With B3LYP-D4/C-PCM, we obtain for the fourth intermediate in the aqueous cleavage of the Si-O bond of SiF3-OAl(OH)3⁻ (a cluster model of a silicate of Al) by HF with H3O⁺ (3 further explicit waters, etchant at 1 mol/L, its parts already together, associative path; at this point: adduct) a r(Si–O_leaving) of 1.839 Å.
Calculations on the second transition state in the aqueous cleavage of the Si-O bond of SiF-O at a bridgehead of the cage Si(OSiH2O)3SiH (a cluster model of SiO2) by H3PO4 (3 further explicit waters, etchant at 1 mol/L, associative path; at this point: Si-O breaks and H transfer) with B3LYP-D4/C-PCM yield a r(Si–O_leaving) of 1.902 Å and a magnitude of the imaginary wavenumber of 570 cm^-1.